trigonal Ti<sub>2</sub>CuAl in P3m1 was studied in DFT-PBEsol, where its cell volume per atom equals 15.1 Å³ per atom. When PtS (P42/mmc) is measured, the optical gap is 0.8 eV (tetragonal, B17, polycrystal). tetragonal platinum(II) sulfide in P4<sub>2</sub>/mmc was studied in PW91 (remark: doubtful: the gap is so narrow that the bands may be crossed or inverted), where its theoretical electronic band gap equals 0.14 eV. Within DFT-PBEsol, TaMo2 in I4/mmm (on the lattice of WMo2) is found to have an elastic constant C<sub>13</sub> of 198.0 GPa, an elastic constant C<sub>33</sub> of 496.5 GPa, an elastic constant C<sub>44</sub> of 115.3 GPa, a ν (Hill average) of 0.312, a longitudinal acoustic velocity (polycrystalline average) of 5.947 km/s and an aggregate shear-wave velocity V<sub>S</sub> of 3.110 km/s. ScInN2 in P3m1 was studied in DFT-HSE06, where its theoretical electronic band gap equals 2.52 eV.